Q: What does DFT (r2SCAN) give for Ag$_2$CuPSe$_4$ in I$\bar{4}$, tetragonal?
A: The a is 5.938 Å, the unit-cell parameter c is 10.58 Å, the ρ is 5.573 g/cm3, the avg. NN distance r$_{NN}$ is 2.373 Å and the Ag–neighbour distance averaged over the 4 closest atoms is 2.663 Å.

Task: estimate the DFT (r2SCAN) result for Sr$_2$TaNbO$_7$ in Cm, monoclinic (ε$_{biax}$ = -3% in the (001) plane).
Answer: a 6.690 Å, unit-cell parameter b 10.00 Å, unit-cell parameter c 5.863 Å, ρ 4.843 g/cm3, avg. NN distance r$_{NN}$ 1.960 Å and minimum first-shell distance around Sr 2.397 Å

Task: estimate the DFT (r2SCAN) result for CsK$_2$Rb$_2$F$_5$ in C2/m, monoclinic (-2% [001] uniaxial strain).
Answer: a 13.19 Å, unit-cell parameter b 3.962 Å, unit-cell parameter c 9.484 Å, ρ 3.647 g/cm3, avg. NN distance r$_{NN}$ 2.715 Å and minimum first-shell distance around K 2.649 Å

Task: estimate the DFT (r2SCAN) result for B3N2P in I-4m2 (at 9 GPa).
Answer: a 2.755 Å, unit-cell parameter c 11.75 Å, ρ 3.403 g/cm3, avg. NN distance r$_{NN}$ 1.658 Å, minimum first-shell distance around P 1.847 Å and maximum distance from P to its first-shell neighbors 1.847 Å

Task: estimate the DFT (r2SCAN) result for Sn2SiGe5 in Cm (+1% biaxial strain in the (001) plane).
Answer: a 13.86 Å, unit-cell parameter b 4.187 Å, unit-cell parameter c 7.161 Å, ρ 5.107 g/cm3, avg. NN distance r$_{NN}$ 2.493 Å and minimum first-shell distance around Sn 2.623 Å

Task: estimate the DFT (r2SCAN) result for GeSi$_{11}$C$_2$ in R3m, rhombohedral.
Answer: a 3.652 Å, unit-cell parameter c 63.44 Å, ρ 2.757 g/cm3, avg. NN distance r$_{NN}$ 2.167 Å, minimum first-shell distance around Ge 2.301 Å and maximum distance from Ge to its first-shell neighbors 2.374 Å

Q: What does DFT (r2SCAN) give for Ti$_3$MnFe$_2$ in P4/mmm, tetragonal?
A: The a is 2.949 Å, the unit-cell parameter c is 8.909 Å, the ρ is 6.649 g/cm3, the avg. NN distance r$_{NN}$ is 2.555 Å, the minimum first-shell distance around Mn is 2.574 Å and the maximum distance from Mn to its first-shell neighbors is 2.574 Å.

Q: What does DFT (r2SCAN) give for MnCo in Pmma, orthorhombic (ε$_{biax}$ = -0.5% in the (001) plane)?
A: The a is 3.872 Å, the unit-cell parameter b is 2.400 Å, the unit-cell parameter c is 4.300 Å, the ρ is 9.463 g/cm3, the avg. NN distance r$_{NN}$ is 2.386 Å and the minimum first-shell distance around Co is 2.389 Å.

Task: estimate the DFT (r2SCAN) result for HfZr3Ti2N6 in P-3m1.
Answer: a 3.163 Å, unit-cell parameter c 15.44 Å, ρ 7.847 g/cm3 and avg. NN distance r$_{NN}$ 2.209 Å

Task: estimate the DFT (r2SCAN) result for Zn4Hg2Se4TeS in Cm.
Answer: a 15.47 Å, unit-cell parameter b 4.111 Å, unit-cell parameter c 9.910 Å, ρ 6.250 g/cm3, avg. NN distance r$_{NN}$ 2.481 Å and lattice angle β of the conventional cell 106.3 °

Q: What does DFT (r2SCAN) give for GeSn$_6$C in P3m1, trigonal?
A: The a is 4.280 Å, the unit-cell parameter c is 14.45 Å, the ρ is 5.775 g/cm3, the avg. NN distance r$_{NN}$ is 2.544 Å, the minimum first-shell distance around C is 2.208 Å and the maximum distance from C to its first-shell neighbors is 2.208 Å.

Q: What does DFT (r2SCAN) give for chalcopyrite AgGaS$_2$ in I$\bar{4}$2d, tetragonal?
A: The a is 5.756 Å, the unit-cell parameter c is 10.39 Å, the ρ is 4.663 g/cm3, the avg. NN distance r$_{NN}$ is 2.354 Å, the minimum first-shell distance around Ag is 2.556 Å and the maximum distance from Ag to its first-shell neighbors is 2.556 Å.
As measured, it has a = 5.755 Å and a density of 4.72 g/cm³ (chalcopyrite, X-ray).

Q: What does DFT (r2SCAN) give for Ga$_7$P$_2$As$_4$Sb in R3m, rhombohedral?
A: The a is 4.011 Å, the unit-cell parameter c is 68.84 Å, the ρ is 5.045 g/cm3 and the avg. NN distance r$_{NN}$ is 2.431 Å.

Task: estimate the DFT (r2SCAN) result for FrLiCuPo$_2$ in I$\bar{4}$m2, tetragonal.
Answer: a 4.429 Å, unit-cell parameter c 16.80 Å, ρ 7.170 g/cm3 and avg. NN distance r$_{NN}$ 3.014 Å

Task: estimate the DFT (PBEsol) result for TiNbWN$_3$ in Cm, monoclinic.
Answer: a 7.493 Å, unit-cell parameter b 2.873 Å, unit-cell parameter c 5.703 Å, ρ 10.14 g/cm3, avg. NN distance r$_{NN}$ 2.140 Å and lattice angle β of the conventional cell 102.2 °

Task: estimate the hybrid DFT (HSE06) result for chalcopyrite ZnSnN2 in I-42d (+0.5% biaxial strain in the (001) plane).
Answer: a 4.773 Å, unit-cell parameter c 9.502 Å, ρ 6.509 g/cm3, avg. NN distance r$_{NN}$ 2.062 Å, minimum first-shell distance around N 2.061 Å and maximum distance from N to its first-shell neighbors 2.066 Å

Task: estimate the DFT (r2SCAN) result for Cd$_2$SeTe in Pmn2$_1$, orthorhombic.
Answer: a 4.495 Å, unit-cell parameter b 8.990 Å, unit-cell parameter c 6.314 Å, ρ 5.615 g/cm3 and avg. NN distance r$_{NN}$ 2.701 Å

Q: What does r2SCAN+D3(BJ) give for HgSbP in Cm, monoclinic?
A: The a is 6.397 Å, the unit-cell parameter b is 3.693 Å, the unit-cell parameter c is 7.457 Å, the ρ is 6.950 g/cm3, the avg. NN distance r$_{NN}$ is 2.842 Å and the lattice angle β of the conventional cell is 106.6 °.

Task: estimate the r2SCAN+D3(BJ) result for Zr$_3$SeTe$_5$ in P3m1, trigonal (ε$_{biax}$ = -1.6% in the (0001) plane).
Answer: a 3.886 Å, unit-cell parameter c 20.12 Å, ρ 6.249 g/cm3, avg. NN distance r$_{NN}$ 2.843 Å, minimum first-shell distance around Zr 2.685 Å and maximum distance from Zr to its first-shell neighbors 2.909 Å

Q: What does hybrid DFT (HSE06) give for Ga$_7$N$_3$As$_4$ in R3, rhombohedral?
A: The a is 9.609 Å, the unit-cell parameter c is 8.938 Å, the ρ is 5.784 g/cm3, the avg. NN distance r$_{NN}$ is 2.138 Å and the As–neighbour distance averaged over the 4 closest atoms is 2.422 Å.

Q: What does DFT (r2SCAN) give for ScTiP$_2$ in R$\bar{3}$m, rhombohedral (15 GPa)?
A: The a is 3.499 Å, the unit-cell parameter c is 17.34 Å, the ρ is 4.195 g/cm3, the avg. NN distance r$_{NN}$ is 2.462 Å, the minimum first-shell distance around Sc is 2.529 Å and the maximum distance from Sc to its first-shell neighbors is 2.529 Å.

Q: What does DFT (r2SCAN) give for MgGeP$_2$ in I$\bar{4}$2d, tetragonal?
A: The a is 5.765 Å, the unit-cell parameter c is 10.62 Å, the ρ is 2.991 g/cm3, the avg. NN distance r$_{NN}$ is 2.384 Å, the minimum first-shell distance around Mg is 2.540 Å and the maximum distance from Mg to its first-shell neighbors is 2.540 Å.
Experiment gives MgGeP2 (sphalerite, F-43m) a density of 2.92 g/cm³ (298 K, X-ray).

Q: What does DFT (r2SCAN) give for CrHfAs$_2$ in P$\bar{3}$m1, trigonal (ε$_{biax}$ = -2% in the (0001) plane)?
A: The a is 3.634 Å, the unit-cell parameter c is 6.310 Å, the ρ is 8.752 g/cm3, the avg. NN distance r$_{NN}$ is 2.587 Å, the minimum first-shell distance around Cr is 2.548 Å and the maximum distance from Cr to its first-shell neighbors is 2.548 Å.

Q: What does DFT (r2SCAN) give for TaWN$_2$ in Cmc2$_1$, orthorhombic?
A: The a is 5.746 Å, the unit-cell parameter b is 5.793 Å, the unit-cell parameter c is 5.030 Å, the ρ is 15.58 g/cm3 and the avg. NN distance r$_{NN}$ is 2.194 Å.

Task: estimate the r2SCAN+rVV10 result for TlGaSSe in C2/m (+1.5% uniaxial strain along [100]).
Answer: a 10.89 Å, unit-cell parameter b 3.897 Å, unit-cell parameter c 9.806 Å, ρ 6.542 g/cm3, avg. NN distance r$_{NN}$ 2.539 Å and minimum first-shell distance around Se 2.665 Å

Q: What does DFT (PBEsol) give for InGeBi in Cm, monoclinic?
A: The a is 4.920 Å, the unit-cell parameter b is 4.912 Å, the unit-cell parameter c is 6.675 Å, the ρ is 8.777 g/cm3, the avg. NN distance r$_{NN}$ is 3.075 Å and the Ge–neighbour distance averaged over the 12 closest atoms is 3.216 Å.

Q: What does DFT (r2SCAN) give for Ta$_7$Pt in I4/mmm, tetragonal?
A: The a is 4.615 Å, the unit-cell parameter c is 13.15 Å, the ρ is 17.34 g/cm3, the avg. NN distance r$_{NN}$ is 2.809 Å, the minimum first-shell distance around Pt is 2.835 Å and the maximum distance from Pt to its first-shell neighbors is 2.835 Å.

Task: estimate the DFT (r2SCAN) result for NaBrF$_2$ in P6$_3$/mmc, hexagonal.
Answer: a 3.765 Å, unit-cell parameter c 11.78 Å, ρ 3.235 g/cm3 and avg. NN distance r$_{NN}$ 2.088 Å

Task: estimate the DFT (r2SCAN) result for WC-type ZrSe in P$\bar{6}$m2, hexagonal.
Answer: a 3.579 Å, unit-cell parameter c 3.628 Å, ρ 7.024 g/cm3, avg. NN distance r$_{NN}$ 2.749 Å and Se–neighbour distance averaged over the 6 closest atoms 2.749 Å

Q: What does DFT (r2SCAN) give for CaSnS$_2$ in P4/mmm, tetragonal?
A: The a is 4.073 Å, the unit-cell parameter c is 5.765 Å, the ρ is 3.872 g/cm3 and the avg. NN distance r$_{NN}$ is 2.880 Å.

Q: What does DFT (r2SCAN) give for Y$_2$VAsO$_8$ in I$\bar{4}$m2, tetragonal?
A: The a is 7.098 Å, the unit-cell parameter c is 6.292 Å, the ρ is 4.522 g/cm3 and the avg. NN distance r$_{NN}$ is 1.798 Å.

Q: What does DFT (r2SCAN) give for SrAgO$_2$ in C2/m, monoclinic (-1.2% [001] uniaxial strain)?
A: The a is 7.273 Å, the unit-cell parameter b is 9.515 Å, the unit-cell parameter c is 3.544 Å, the ρ is 6.162 g/cm3, the avg. NN distance r$_{NN}$ is 2.172 Å and the minimum first-shell distance around Ag is 2.051 Å.